According to vdW-DF2, a (10-10) slab of ZrNiGa (space group P-62m) (17.7 Å slab) has a mean density of states in a window of roughly ±0.2 eV centred on EF of 0.653 states/eV per atom.
At the DFT-HSE06 level, a (11-20) slab of Pt2CuIn4 (space group R-3m) (8.6 Å slab) shows a mean density of states in a window of roughly ±0.2 eV centred on EF of 0.373 states/eV per atom.
According to rev-vdW-DF2, MgPt2Ga (space group P63/mmc) has a mean density of states in a window of roughly ±0.2 eV centred on EF of 0.347 states/eV per atom.
At the DFT-PBEsol level, the (110) surface of Nb2MoZn (space group P4/mmm) (9.2 Å film) shows a mean density of states in a window of roughly ±0.2 eV centred on EF of 0.803 states/eV per atom.
At the N12 level, a (110) slab of TiRh8 (film thickness ~11 Å, {100}-oriented with respect to the parent cubic axes) shows a mean density of states in a window of roughly ±0.2 eV centred on EF of 1.446 states/eV per atom.
At the vdW-DF3-opt1 level, a (11-20) slab of TaWMo2P4 (space group P3m1) (4.8 Å slab) shows a mean density of states in a window of roughly ±0.2 eV centred on EF of 0.505 states/eV per atom.
According to DFT (LDA), a (110) slab of Nb2CrMn (space group Fm-3m) (6.5 Å slab) has a mean density of states in a window of roughly ±0.2 eV centred on EF of 1.151 states/eV per atom, a spin polarisation of the electronic states near the Fermi level of -10.94 % and a highest spin moment of any atom of 1.722 μB.
According to DFT-PBEsol, a (11-20) slab of PdAg (space group P-6m2) (7.0 Å slab) has a mean density of states in a window of roughly ±0.2 eV centred on EF of 0.589 states/eV per atom.
According to HSEsol, Fe3Si (triiron silicide) (space group P63/mmc) has a mean density of states in a window of roughly ±0.2 eV centred on EF of 0.318 states/eV per atom, a spin polarisation of the electronic states near the Fermi level of -20.35 % and a highest spin moment of any atom of 2.715 μB. In the lab, Fe3Si (Cu2MnAl type, Fm-3m) shows an ordered moment of 2.15 μB (for Fe, Fe II site).
At the DFT-HSE06 level, a (11-20) slab of Cr4AlGeC2 (space group P-6m2) (4.3 Å slab) shows a mean density of states in a window of roughly ±0.2 eV centred on EF of 0.235 states/eV per atom, a spin polarisation of the electronic states near the Fermi level of 24.07 % and a highest spin moment of any atom of 2.949 μB.
At the r2SCAN+D3(BJ) level, a (110) slab of Ta2Ru (space group P4/mmm) (9.0 Å slab) shows a mean density of states in a window of roughly ±0.2 eV centred on EF of 0.870 states/eV per atom.
At the DFT-HSE06 level, TaCo2Ga (space group Fm-3m) shows a mean density of states in a window of roughly ±0.2 eV centred on EF of 0.154 states/eV per atom, a spin polarisation of the electronic states near the Fermi level of 67.72 % and a highest spin moment of any atom of 1.323 μB.